Calculated properties

formula & space group & method & room-temperature resistivity [μΩ cm] \\
\hline
Hf₃ZnAl₃Si₂ & P6̄2m & DFT-PBEsol & 75.0 \\